{"formula": "FeSrTeO6", "sg": "C2, No. 5", "xc": "hybrid DFT (HSE06)", "HSE06 integrated intensity of the strongest infrared band [km/mol per formula unit]": 1421, "volume-normalised total infrared band strength at the HSE06 level [km/mol per Å³]": 55.74, "fraction of the total IR intensity in the strongest line (HSE06) [%]": 21, "frequency of the highest optical mode at Γ calculated with the HSE06 hybrid functional, neglecting LO–TO splitting [1/cm]": 741}
{"formula": "Sr2CrO3Cl", "sg": "P4/nmm", "xc": "hybrid DFT (HSE06)", "HSE06 integrated intensity of the strongest infrared band [km/mol per formula unit]": 1409, "volume-normalised total infrared band strength at the HSE06 level [km/mol per Å³]": 40.54, "fraction of the total IR intensity in the strongest line (HSE06) [%]": 32, "frequency of the highest optical mode at Γ calculated with the HSE06 hybrid functional, neglecting LO–TO splitting [1/cm]": 678}
{"formula": "V2CuO6", "sg": "P-1, No. 2", "xc": "hybrid DFT (HSE06)", "remark": "relaxed again to a volume 8% larger than its try's", "HSE06 integrated intensity of the strongest infrared band [km/mol per formula unit]": 2847, "volume-normalised total infrared band strength at the HSE06 level [km/mol per Å³]": 84.02, "fraction of the total IR intensity in the strongest line (HSE06) [%]": 29, "frequency of the highest optical mode at Γ calculated with the HSE06 hybrid functional, neglecting LO–TO splitting [1/cm]": 1041}
{"formula": "Sc4C3", "sg": "I-43d, No. 220", "xc": "hybrid DFT (HSE06)", "HSE06 integrated intensity of the strongest infrared band [km/mol per formula unit]": 5968, "volume-normalised total infrared band strength at the HSE06 level [km/mol per Å³]": 184.60, "fraction of the total IR intensity in the strongest line (HSE06) [%]": 35, "frequency of the highest optical mode at Γ calculated with the HSE06 hybrid functional, neglecting LO–TO splitting [1/cm]": 618}